CaMgTe4 in P21/c | GGA-PBE (remark: doubtful: it includes the strain energy of another functional's geometry) | excess enthalpy over a mechanical mixture of Pa-3 MgTe2 and Pa-3 CaTe2 7.556 meV/atom